Computed values

ZnGaAsS [R3m, rhombohedral] by HSE06 → high-frequency dielectric constant ε∞ 7.50, real part of the refractive index 2.74, optical birefringence 0.117, normal-incidence reflectivity from ε∞ 0.216, electronic polarisability 13.9 Å³ per formula unit
Ag2HgSiTeSe3 [Cm, monoclinic], n-type carriers by r²SCAN with spin–orbit coupling (remark: The undoped crystal's own electrons and holes change the coefficient by 10 μV/K or more up to 10¹⁸ per cm³ at 600 K and up to 10¹⁹ at 900 K, and the second set's often at heavier doping and lower temperature too. Those values hang on the gap, and on giving electrons and holes the same relaxation time. r2SCAN usually makes a gap too narrow. HSE06 gives these bands a gap of 0.81 eV) → Seebeck coefficient S at T = 600 K and doping concentration 1e+18 cm⁻³ -215 μV/K, Seebeck coefficient S at T = 600 K and doping concentration 1e+19 cm⁻³ -152 μV/K, Seebeck coefficient S at T = 600 K and doping concentration 1e+20 cm⁻³ -93 μV/K
MgGaAlTe4 [I-4], at 300 K by r²SCAN+rVV10 → κL along a in a single 100 nm grain 2.2 W/(m K), lattice thermal conductivity κL of an individual 100 nm crystallite along the b axis 2.2 W/(m K), κL ∥ c (within one 100 nm grain) 3.0 W/(m K)
Sb2Se3 [C2/m, monoclinic] by HSE06 with spin–orbit coupling → undoped Seebeck coefficient at 600 K in the density-of-states scattering model -513 μV/K, undoped Seebeck coefficient at 900 K in the density-of-states scattering model -370 μV/K